Relaxed structures from a DFT study of Hf at the coincidence interface of Ru(0001) with Ti-terminated TiN(111)

They can include metastable forms and reference structures, such as a clean host or a free molecule. Learned potentials proposed many of the starting structures, and made any amorphous part.

A periodic cell (HfN39Ru95Ti52), relaxed in r2SCAN with the first 42 atoms held:
187
Lattice="10.8172 0 0 -5.4086 9.368 0 5.4086 -3.1227 22.3658" pbc="T T T"
N 11.245 -1.65 18.346
N 12.058 1.209 18.323
N 4.123 1.935 18.346
N 9.988 3.342 18.346
N 8.332 -2.351 18.398
N 14.12 -0.964 18.357
N 6.186 -0.238 18.398
N 9.146 0.509 18.357
N 7.038 2.648 18.37
N 2.091 4.081 18.357
N 4.997 4.837 18.37
N 7.913 5.509 18.37
N 0.021 6.216 18.398
Ti 4.906 -1.505 19.528
Ti 7.875 -0.608 19.528
Ti 10.822 0.037 19.503
Ti 2.873 0.724 19.503
Ti 5.772 1.468 19.542
Ti 11.661 2.865 19.503
Ti 6.649 4.332 19.535
Ti 9.567 5.004 19.542
Ti 1.758 5.74 19.528
Ti 4.608 6.523 19.542
Ti 12.869 -2.195 19.551
Ti 8.705 2.208 19.551
Ti 3.782 3.613 19.551
Ru 5.323 3.512 21.736
Ru 8.022 3.593 21.736
Ru 6.603 5.89 21.736
Ru 10.685 -1.152 21.754
Ru 13.416 -1.059 21.762
Ru 3.972 1.2 21.754
Ru 6.758 1.179 21.762
Ru 9.415 1.167 21.762
Ru 12.058 1.209 21.77
Ru 2.526 3.518 21.762
Ru 10.7 3.578 21.754
Ru 3.865 5.813 21.762
Ru 9.325 6.002 21.762
Ru 8.022 -1.197 21.864
Ru 5.342 -1.083 21.864
Ru 1.175 5.907 21.864
Ru 5.274 0.408 1.53
Ru 7.971 0.439 1.524
Ru 3.947 2.762 1.544
Ru 6.635 2.764 1.514
Ru 9.355 2.784 1.55
Ru -0.086 5.106 1.531
Ru 2.609 5.132 1.534
Ru 5.294 5.128 1.522
Ru 8.007 5.106 1.524
Ru -1.458 7.427 1.524
Ru 1.234 7.456 1.498
Ru 3.934 7.481 1.533
Ru 2.587 0.402 1.578
Ru 10.681 0.447 1.588
Ru 1.261 2.783 1.584
Ru 6.631 7.454 1.552
Ru 3.948 -0.371 3.65
Ru 6.633 -0.356 3.644
Ru 9.326 -0.339 3.637
Ru 5.295 1.978 3.643
Ru 7.987 1.994 3.639
Ru -1.466 4.343 3.647
Ru 3.936 4.334 3.629
Ru 6.652 4.328 3.626
Ru -2.817 6.661 3.627
Ru -0.111 6.673 3.641
Ru 2.576 6.677 3.627
Ru 1.22 -0.352 3.655
Ru -0.122 2.002 3.673
Ru 2.598 1.986 3.667
Ru 1.248 4.35 3.656
Ru 5.278 6.674 3.668
Ru 2.583 0.418 5.782
Ru 5.289 0.427 5.821
Ru 7.984 0.443 5.809
Ru 10.679 0.427 5.796
Ru 1.239 2.781 5.792
Ru 3.95 2.769 5.806
Ru 6.644 2.779 5.811
Ru 9.332 2.792 5.807
Ru -0.123 5.122 5.817
Ru 2.6 5.121 5.821
Ru 5.288 5.082 5.772
Ru 7.974 5.123 5.822
Ru -1.48 7.444 5.809
Ru 1.226 7.455 5.813
Ru 3.906 7.47 5.771
Ru 6.648 7.457 5.766
Ru 3.915 -0.365 7.912
Ru 6.642 -0.349 7.939
Ru 9.318 -0.303 7.926
Ru 12.028 -0.322 7.877
Ru 2.601 1.965 7.88
Ru 5.305 1.988 7.933
Ru 8.001 2.012 7.927
Ru 10.692 2.017 7.882
Ru 1.239 4.337 7.916
Ru 3.911 4.265 7.931
Ru 9.329 4.36 7.934
Ru -0.14 6.69 7.942
Ru 2.532 6.663 7.946
Ru 7.996 6.674 7.93
Ru 6.661 4.296 7.961
Hf 5.248 6.649 8.035
Ru 2.526 0.38 9.974
Ru 10.654 0.492 9.986
Ru 1.284 2.764 9.964
Ru 5.26 0.356 10.066
Ru 7.978 0.464 10.067
Ru 3.951 2.65 10.075
Ru 6.678 2.757 10.103
Ru 9.424 2.856 10.073
Ru -0.059 5.146 10.069
Ru 2.591 5.091 10.072
Ru 7.949 5.145 10.095
Ru -1.517 7.466 10.089
Ru 1.2 7.468 10.063
Ru 5.27 4.994 10.216
Ru 6.523 7.482 10.184
Ru 3.801 7.551 10.21
Ti 5.021 -1.433 12.333
Ti 7.902 -0.75 12.34
Ti 10.837 -0.096 12.329
Ti 2.994 0.798 12.31
Ti 5.845 1.485 12.288
Ti 8.697 2.141 12.294
Ti 0.73 2.922 12.306
Ti 3.74 3.658 12.306
Ti 6.651 4.328 12.324
Ti 9.523 5.049 12.286
Ti 1.65 5.801 12.328
Ti 4.62 6.448 12.287
Ti 7.53 7.207 12.302
N 12.527 -0.465 13.45
N 10.38 1.648 13.442
N 2.464 2.444 13.439
N 9.571 -1.214 13.501
N 4.595 0.254 13.482
N 7.47 0.944 13.493
N 5.391 3.149 13.473
N 8.31 3.825 13.472
N 0.396 4.582 13.477
N 3.319 5.319 13.495
N 6.275 6.012 13.49
N -1.636 6.726 13.499
N 1.249 7.453 13.514
Ti 12.064 1.209 14.64
Ti 11.243 -1.675 14.687
Ti 3.334 -0.953 14.672
Ti 6.227 -0.238 14.683
Ti 9.147 0.489 14.677
Ti 4.153 1.938 14.675
Ti 7.053 2.637 14.682
Ti 9.975 3.359 14.673
Ti 2.07 4.091 14.669
Ti 4.989 4.825 14.692
Ti 7.929 5.521 14.687
Ti 0.012 6.243 14.684
Ti 2.914 6.984 14.691
N 12.907 -2.159 15.918
N 4.991 -1.438 15.939
N 7.896 -0.712 15.94
N 10.817 0.008 15.905
N 2.908 0.731 15.902
N 5.809 1.451 15.927
N 8.724 2.163 15.916
N 11.642 2.888 15.902
N 3.736 3.62 15.915
N 6.654 4.33 15.922
N 9.571 5.04 15.927
N 1.664 5.774 15.939
N 4.581 6.5 15.93
Ti 6.651 -1.914 17.201
Ti 9.565 -1.189 17.171
Ti 12.487 -0.469 17.156
Ti 4.566 0.248 17.169
Ti 7.472 0.969 17.164
Ti 10.394 1.678 17.154
Ti 2.483 2.419 17.154
Ti 5.386 3.138 17.162
Ti 8.316 3.83 17.159
Ti 0.412 4.568 17.169
Ti 3.329 5.301 17.165
Ti 6.251 6.022 17.16
Ti 9.153 6.723 17.165

A periodic cell (HfN39Ru95Ti52), relaxed in r2SCAN with the first 42 atoms held:
187
Lattice="10.8172 0 0 -5.4086 9.368 0 5.4086 -3.1227 22.3658" pbc="T T T"
N 11.245 -1.65 18.346
N 12.058 1.209 18.323
N 4.123 1.935 18.346
N 9.988 3.342 18.346
N 8.332 -2.351 18.398
N 14.12 -0.964 18.357
N 6.186 -0.238 18.398
N 9.146 0.509 18.357
N 7.038 2.648 18.37
N 2.091 4.081 18.357
N 4.997 4.837 18.37
N 7.913 5.509 18.37
N 0.021 6.216 18.398
Ti 4.906 -1.505 19.528
Ti 7.875 -0.608 19.528
Ti 10.822 0.037 19.503
Ti 2.873 0.724 19.503
Ti 5.772 1.468 19.542
Ti 11.661 2.865 19.503
Ti 6.649 4.332 19.535
Ti 9.567 5.004 19.542
Ti 1.758 5.74 19.528
Ti 4.608 6.523 19.542
Ti 12.869 -2.195 19.551
Ti 8.705 2.208 19.551
Ti 3.782 3.613 19.551
Ru 5.323 3.512 21.736
Ru 8.022 3.593 21.736
Ru 6.603 5.89 21.736
Ru 10.685 -1.152 21.754
Ru 13.416 -1.059 21.762
Ru 3.972 1.2 21.754
Ru 6.758 1.179 21.762
Ru 9.415 1.167 21.762
Ru 12.058 1.209 21.77
Ru 2.526 3.518 21.762
Ru 10.7 3.578 21.754
Ru 3.865 5.813 21.762
Ru 9.325 6.002 21.762
Ru 8.022 -1.197 21.864
Ru 5.342 -1.083 21.864
Ru 1.175 5.907 21.864
Ru 5.278 0.409 1.534
Ru 7.975 0.442 1.532
Ru 3.95 2.765 1.544
Ru 6.641 2.768 1.523
Ru -0.081 5.11 1.524
Ru 2.612 5.134 1.529
Ru 5.297 5.128 1.515
Ru 8.01 5.108 1.524
Ru -1.458 7.43 1.532
Ru 1.238 7.454 1.497
Ru 3.936 7.483 1.524
Ru 6.639 7.456 1.549
Ru 2.589 0.401 1.584
Ru 10.685 0.447 1.587
Ru 1.268 2.785 1.579
Ru 9.354 2.782 1.551
Ru 6.634 -0.358 3.627
Ru 9.341 -0.349 3.632
Ru 5.299 1.976 3.63
Ru 3.949 4.341 3.642
Ru 6.653 4.344 3.627
Ru -1.46 4.356 3.63
Ru -2.816 6.669 3.645
Ru -0.104 6.675 3.642
Ru 2.591 6.681 3.642
Ru 5.286 6.677 3.641
Ru 1.23 -0.357 3.674
Ru 3.954 -0.368 3.654
Ru -0.107 2 3.654
Ru 2.605 1.99 3.667
Ru 7.994 1.996 3.666
Ru 1.256 4.355 3.652
Ru 2.595 0.425 5.79
Ru 5.309 0.438 5.822
Ru 7.993 0.413 5.77
Ru 10.683 0.445 5.795
Ru 1.251 2.786 5.782
Ru 3.965 2.774 5.803
Ru 6.631 2.794 5.77
Ru 9.368 2.81 5.765
Ru -0.114 5.128 5.814
Ru 2.604 5.121 5.818
Ru 5.303 5.114 5.81
Ru 7.995 5.111 5.824
Ru -1.47 7.45 5.816
Ru 6.635 7.443 5.808
Ru 1.237 7.46 5.811
Ru 3.942 7.456 5.806
Ru 3.942 -0.352 7.911
Ru 6.633 -0.37 7.937
Ru 9.376 -0.377 7.912
Ru 12.033 -0.35 7.878
Ru 2.616 1.991 7.875
Ru 5.281 1.985 7.93
Ru 10.754 2.021 7.88
Ru 1.248 4.345 7.915
Ru 3.96 4.315 7.929
Ru 9.362 4.405 7.947
Ru -0.115 6.691 7.943
Ru 2.593 6.678 7.939
Ru 5.274 6.66 7.935
Ru 7.975 6.687 7.936
Hf 8.027 2.003 8.032
Ru 6.634 4.379 7.96
Ru 2.545 0.399 9.962
Ru 10.685 0.519 9.967
Ru 1.324 2.782 9.971
Ru 5.294 0.377 10.065
Ru 3.971 2.677 10.079
Ru 2.607 5.106 10.072
Ru 5.276 5.094 10.1
Ru -0.025 5.181 10.08
Ru 7.983 5.157 10.094
Ru -1.494 7.489 10.081
Ru 1.25 7.467 10.07
Ru 3.889 7.496 10.072
Ru 6.543 7.504 10.067
Ru 8.016 0.433 10.208
Ru 6.679 2.811 10.213
Ru 9.519 2.922 10.187
Ti 5.017 -1.44 12.332
Ti 7.885 -0.746 12.337
Ti 10.817 -0.096 12.304
Ti 2.983 0.787 12.308
Ti 5.842 1.476 12.311
Ti 8.682 2.137 12.298
Ti 0.722 2.914 12.319
Ti 3.728 3.657 12.297
Ti 6.648 4.319 12.313
Ti 9.519 5.051 12.3
Ti 1.636 5.793 12.337
Ti 4.594 6.452 12.289
Ti 7.523 7.192 12.291
N 12.516 -0.472 13.433
N 2.461 2.438 13.439
N 9.56 -1.218 13.486
N 4.586 0.25 13.483
N 7.459 0.942 13.52
N 10.372 1.642 13.45
N 5.383 3.149 13.476
N 8.299 3.827 13.482
N 0.389 4.574 13.483
N 3.309 5.316 13.494
N 6.257 6.013 13.47
N -1.645 6.726 13.493
N 1.241 7.448 13.522
Ti 12.059 1.202 14.639
Ti 11.238 -1.675 14.674
Ti 3.327 -0.957 14.666
Ti 6.216 -0.247 14.693
Ti 9.142 0.477 14.679
Ti 4.144 1.937 14.676
Ti 7.044 2.639 14.695
Ti 9.969 3.357 14.681
Ti 2.067 4.091 14.669
Ti 4.982 4.828 14.683
Ti 7.909 5.529 14.685
Ti -0.002 6.236 14.689
Ti 2.907 6.977 14.688
N 12.899 -2.159 15.915
N 4.983 -1.442 15.941
N 7.892 -0.715 15.942
N 10.814 0.004 15.902
N 2.903 0.729 15.902
N 5.803 1.449 15.929
N 8.719 2.16 15.918
N 11.639 2.885 15.902
N 3.733 3.62 15.915
N 6.647 4.331 15.922
N 9.562 5.039 15.928
N 1.659 5.772 15.94
N 4.578 6.5 15.927
Ti 6.65 -1.915 17.2
Ti 9.563 -1.19 17.17
Ti 12.484 -0.472 17.152
Ti 4.562 0.247 17.172
Ti 7.47 0.969 17.166
Ti 10.391 1.677 17.154
Ti 2.48 2.417 17.154
Ti 5.383 3.138 17.163
Ti 8.315 3.832 17.16
Ti 0.412 4.567 17.172
Ti 3.328 5.3 17.165
Ti 6.248 6.021 17.158
Ti 9.151 6.722 17.165

A periodic cell (HfN39Ru95Ti52), relaxed in r2SCAN with the first 42 atoms held:
187
Lattice="10.8172 0 0 -5.4086 9.368 0 5.4086 -3.1227 22.3658" pbc="T T T"
N 11.245 -1.65 18.346
N 12.058 1.209 18.323
N 4.123 1.935 18.346
N 9.988 3.342 18.346
N 8.332 -2.351 18.398
N 14.12 -0.964 18.357
N 6.186 -0.238 18.398
N 9.146 0.509 18.357
N 7.038 2.648 18.37
N 2.091 4.081 18.357
N 4.997 4.837 18.37
N 7.913 5.509 18.37
N 0.021 6.216 18.398
Ti 4.906 -1.505 19.528
Ti 7.875 -0.608 19.528
Ti 10.822 0.037 19.503
Ti 2.873 0.724 19.503
Ti 5.772 1.468 19.542
Ti 11.661 2.865 19.503
Ti 6.649 4.332 19.535
Ti 9.567 5.004 19.542
Ti 1.758 5.74 19.528
Ti 4.608 6.523 19.542
Ti 12.869 -2.195 19.551
Ti 8.705 2.208 19.551
Ti 3.782 3.613 19.551
Ru 5.323 3.512 21.736
Ru 8.022 3.593 21.736
Ru 6.603 5.89 21.736
Ru 10.685 -1.152 21.754
Ru 13.416 -1.059 21.762
Ru 3.972 1.2 21.754
Ru 6.758 1.179 21.762
Ru 9.415 1.167 21.762
Ru 12.058 1.209 21.77
Ru 2.526 3.518 21.762
Ru 10.7 3.578 21.754
Ru 3.865 5.813 21.762
Ru 9.325 6.002 21.762
Ru 8.022 -1.197 21.864
Ru 5.342 -1.083 21.864
Ru 1.175 5.907 21.864
Ru 5.275 0.405 1.525
Ru 7.973 0.435 1.524
Ru 3.949 2.762 1.549
Ru 6.636 2.769 1.523
Ru -0.083 5.107 1.524
Ru 2.609 5.133 1.524
Ru 5.299 5.123 1.522
Ru 8.006 5.104 1.524
Ru -1.459 7.428 1.524
Ru 1.238 7.455 1.503
Ru 3.932 7.484 1.526
Ru 2.587 0.401 1.584
Ru 10.683 0.447 1.584
Ru 1.264 2.781 1.584
Ru 9.357 2.782 1.55
Ru 6.636 7.455 1.55
Ru 3.949 -0.373 3.648
Ru 6.641 -0.36 3.643
Ru 9.329 -0.349 3.647
Ru 5.291 1.977 3.63
Ru 8.001 1.991 3.626
Ru -1.456 4.337 3.63
Ru 1.25 4.349 3.648
Ru 3.941 4.329 3.627
Ru -2.822 6.676 3.628
Ru -0.106 6.674 3.643
Ru 2.585 6.682 3.643
Ru 5.284 6.682 3.63
Ru 1.228 -0.362 3.671
Ru -0.121 2.003 3.671
Ru 2.603 1.987 3.67
Ru 6.645 4.332 3.663
Ru 2.589 0.417 5.791
Ru 5.293 0.426 5.811
Ru 7.989 0.437 5.809
Ru 10.686 0.434 5.792
Ru 1.244 2.78 5.789
Ru 3.966 2.774 5.814
Ru 6.646 2.75 5.773
Ru 9.331 2.796 5.814
Ru -0.117 5.119 5.809
Ru 2.596 5.115 5.809
Ru 5.27 5.121 5.773
Ru 8.012 5.129 5.773
Ru -1.474 7.447 5.81
Ru 6.63 7.431 5.814
Ru 1.234 7.456 5.823
Ru 3.933 7.455 5.81
Ru 3.937 -0.365 7.915
Ru 12.023 -0.364 7.883
Ru 6.652 -0.34 7.943
Ru 9.332 -0.346 7.916
Ru 2.607 1.975 7.88
Ru 5.286 1.952 7.929
Ru 8.036 1.974 7.928
Ru 10.699 2.02 7.881
Ru 1.244 4.342 7.912
Ru 3.902 4.305 7.927
Ru 9.383 4.352 7.927
Ru -0.134 6.68 7.942
Ru 2.588 6.66 7.942
Ru 5.255 6.697 7.93
Ru 7.986 6.721 7.93
Hf 6.643 4.333 8.061
Ru 2.536 0.388 9.967
Ru 10.675 0.493 9.968
Ru 1.29 2.759 9.961
Ru 5.279 0.353 10.072
Ru 8.013 0.437 10.082
Ru 3.962 2.676 10.069
Ru 9.414 2.849 10.072
Ru -0.048 5.149 10.071
Ru 2.577 5.088 10.081
Ru -1.49 7.475 10.084
Ru 1.232 7.458 10.061
Ru 3.871 7.501 10.074
Ru 6.54 7.478 10.072
Ru 6.668 2.713 10.218
Ru 5.221 5.117 10.217
Ru 8.033 5.171 10.218
Ti 5.018 -1.427 12.334
Ti 7.894 -0.744 12.334
Ti 10.836 -0.095 12.307
Ti 2.989 0.794 12.307
Ti 5.852 1.498 12.294
Ti 8.702 2.139 12.312
Ti 0.733 2.922 12.307
Ti 3.735 3.653 12.314
Ti 6.654 4.333 12.291
Ti 9.508 5.053 12.296
Ti 1.639 5.795 12.334
Ti 4.601 6.443 12.294
Ti 7.525 7.202 12.313
N 12.522 -0.465 13.442
N 10.383 1.645 13.441
N 2.464 2.442 13.44
N 9.564 -1.213 13.484
N 4.591 0.256 13.485
N 7.468 0.945 13.497
N 5.388 3.151 13.486
N 8.306 3.824 13.485
N 0.395 4.581 13.483
N 3.312 5.318 13.497
N 6.263 6.016 13.485
N -1.641 6.729 13.497
N 1.244 7.454 13.514
Ti 12.061 1.208 14.636
Ti 11.234 -1.669 14.68
Ti 3.328 -0.955 14.673
Ti 6.227 -0.237 14.686
Ti 9.146 0.486 14.673
Ti 4.147 1.932 14.68
Ti 7.053 2.64 14.688
Ti 9.981 3.361 14.679
Ti 2.074 4.094 14.672
Ti 4.985 4.828 14.689
Ti 7.915 5.525 14.689
Ti 0.002 6.246 14.685
Ti 2.909 6.983 14.686
N 12.902 -2.157 15.917
N 4.987 -1.438 15.939
N 7.895 -0.712 15.939
N 10.816 0.007 15.904
N 2.905 0.731 15.904
N 5.808 1.451 15.928
N 8.724 2.162 15.916
N 11.642 2.887 15.903
N 3.736 3.62 15.916
N 6.651 4.331 15.924
N 9.567 5.041 15.928
N 1.661 5.774 15.939
N 4.578 6.501 15.928
Ti 6.65 -1.914 17.198
Ti 9.563 -1.19 17.169
Ti 12.487 -0.469 17.154
Ti 4.565 0.247 17.169
Ti 7.471 0.969 17.167
Ti 10.392 1.677 17.154
Ti 2.481 2.419 17.155
Ti 5.385 3.139 17.16
Ti 8.316 3.831 17.159
Ti 0.412 4.568 17.17
Ti 3.329 5.302 17.167
Ti 6.251 6.023 17.16
Ti 9.152 6.722 17.168

A periodic cell (HfN39Ru95Ti52), relaxed in r2SCAN with the first 42 atoms held:
187
Lattice="10.8172 0 0 -5.4086 9.368 0 5.4086 -3.1227 22.3658" pbc="T T T"
N 11.245 -1.65 18.346
N 12.058 1.209 18.323
N 4.123 1.935 18.346
N 9.988 3.342 18.346
N 8.332 -2.351 18.398
N 14.12 -0.964 18.357
N 6.186 -0.238 18.398
N 9.146 0.509 18.357
N 7.038 2.648 18.37
N 2.091 4.081 18.357
N 4.997 4.837 18.37
N 7.913 5.509 18.37
N 0.021 6.216 18.398
Ti 4.906 -1.505 19.528
Ti 7.875 -0.608 19.528
Ti 10.822 0.037 19.503
Ti 2.873 0.724 19.503
Ti 5.772 1.468 19.542
Ti 11.661 2.865 19.503
Ti 6.649 4.332 19.535
Ti 9.567 5.004 19.542
Ti 1.758 5.74 19.528
Ti 4.608 6.523 19.542
Ti 12.869 -2.195 19.551
Ti 8.705 2.208 19.551
Ti 3.782 3.613 19.551
Ru 5.323 3.512 21.736
Ru 8.022 3.593 21.736
Ru 6.603 5.89 21.736
Ru 10.685 -1.152 21.754
Ru 13.416 -1.059 21.762
Ru 3.972 1.2 21.754
Ru 6.758 1.179 21.762
Ru 9.415 1.167 21.762
Ru 12.058 1.209 21.77
Ru 2.526 3.518 21.762
Ru 10.7 3.578 21.754
Ru 3.865 5.813 21.762
Ru 9.325 6.002 21.762
Ru 8.022 -1.197 21.864
Ru 5.342 -1.083 21.864
Ru 1.175 5.907 21.864
Ru 5.277 0.417 1.536
Ru 7.974 0.448 1.524
Ru 3.95 2.772 1.549
Ru 6.635 2.775 1.521
Ru 9.354 2.79 1.544
Ru -0.085 5.119 1.532
Ru 2.609 5.14 1.535
Ru 5.296 5.132 1.522
Ru 8.006 5.113 1.524
Ru -1.457 7.434 1.532
Ru 1.234 7.463 1.504
Ru 3.934 7.491 1.525
Ru 6.632 7.462 1.544
Ru 2.586 0.411 1.579
Ru 10.682 0.455 1.582
Ru 1.265 2.789 1.578
Ru 3.95 -0.347 3.637
Ru 6.638 -0.333 3.629
Ru 9.331 -0.331 3.649
Ru 5.299 1.995 3.646
Ru 7.991 2.01 3.639
Ru 6.646 4.348 3.643
Ru -1.472 4.357 3.631
Ru 1.258 4.364 3.639
Ru 3.946 4.353 3.644
Ru -2.829 6.675 3.63
Ru 2.592 6.691 3.63
Ru 5.281 6.691 3.642
Ru 1.224 -0.343 3.67
Ru -0.12 2.015 3.668
Ru 2.601 2.003 3.669
Ru -0.109 6.69 3.667
Ru 2.584 0.446 5.785
Ru 5.296 0.44 5.82
Ru 7.984 0.466 5.813
Ru 10.684 0.458 5.794
Ru 1.242 2.807 5.781
Ru 3.959 2.793 5.805
Ru 6.648 2.802 5.816
Ru 9.335 2.813 5.802
Ru -0.118 5.123 5.773
Ru 2.592 5.142 5.817
Ru 5.293 5.132 5.816
Ru 7.994 5.143 5.82
Ru -1.498 7.482 5.772
Ru 1.256 7.491 5.769
Ru 3.933 7.475 5.815
Ru 6.628 7.459 5.804
Ru 3.903 -0.288 7.908
Ru 9.334 -0.314 7.912
Ru 12.023 -0.334 7.877
Ru 2.595 2.012 7.873
Ru 5.31 2.011 7.93
Ru 8.016 2.039 7.935
Ru 10.698 2.056 7.877
Ru 1.268 4.344 7.912
Ru 3.947 4.337 7.928
Ru 9.316 4.358 7.927
Ru 2.622 6.686 7.946
Ru 5.269 6.69 7.934
Ru 7.924 6.706 7.944
Ru 6.664 -0.279 7.952
Ru 6.642 4.362 7.962
Hf -0.137 6.726 8.051
Ru 2.504 0.443 9.96
Ru 10.668 0.535 9.97
Ru 1.288 2.806 9.963
Ru 5.259 0.371 10.059
Ru 8.012 0.484 10.081
Ru 3.962 2.695 10.065
Ru 6.678 2.802 10.097
Ru 9.428 2.893 10.08
Ru 2.594 5.139 10.082
Ru 5.269 5.093 10.1
Ru 7.975 5.185 10.088
Ru 3.885 7.546 10.066
Ru 6.521 7.527 10.08
Ru -0.03 5.13 10.225
Ru -1.623 7.55 10.219
Ru 1.302 7.536 10.191
Ti 5.036 -1.468 12.331
Ti 7.895 -0.76 12.343
Ti 10.838 -0.106 12.306
Ti 3.001 0.767 12.302
Ti 5.846 1.474 12.279
Ti 8.697 2.131 12.292
Ti 0.728 2.913 12.31
Ti 3.734 3.652 12.295
Ti 6.651 4.318 12.298
Ti 9.513 5.043 12.317
Ti 4.599 6.448 12.284
Ti 7.522 7.183 12.319
Ti 1.636 5.774 12.369
N 12.526 -0.478 13.441
N 10.38 1.635 13.441
N 2.468 2.428 13.43
N 9.568 -1.224 13.485
N 4.598 0.24 13.479
N 7.469 0.934 13.491
N 5.389 3.142 13.463
N 8.297 3.81 13.477
N 0.388 4.565 13.503
N 3.319 5.309 13.5
N 6.257 6.001 13.472
N -1.643 6.714 13.515
N 1.251 7.44 13.537
Ti 12.065 1.198 14.633
Ti 11.238 -1.681 14.677
Ti 3.335 -0.961 14.675
Ti 6.229 -0.243 14.689
Ti 9.148 0.475 14.668
Ti 4.152 1.934 14.673
Ti 7.05 2.627 14.678
Ti 9.972 3.348 14.68
Ti 2.075 4.08 14.675
Ti 4.985 4.823 14.677
Ti 7.905 5.508 14.694
Ti 0.003 6.233 14.706
Ti 2.917 6.973 14.694
N 12.903 -2.164 15.917
N 4.989 -1.442 15.944
N 7.897 -0.716 15.941
N 10.817 0.001 15.901
N 2.907 0.727 15.9
N 5.807 1.446 15.925
N 8.72 2.154 15.915
N 11.641 2.88 15.902
N 3.738 3.614 15.914
N 6.649 4.322 15.923
N 9.563 5.032 15.932
N 1.665 5.766 15.944
N 4.584 6.494 15.929
Ti 6.65 -1.916 17.203
Ti 9.564 -1.191 17.17
Ti 12.486 -0.473 17.152
Ti 4.565 0.244 17.169
Ti 7.471 0.967 17.165
Ti 10.393 1.674 17.152
Ti 2.482 2.414 17.154
Ti 5.387 3.136 17.157
Ti 8.316 3.829 17.16
Ti 0.413 4.564 17.174
Ti 3.329 5.297 17.165
Ti 6.25 6.021 17.161
Ti 9.151 6.719 17.168
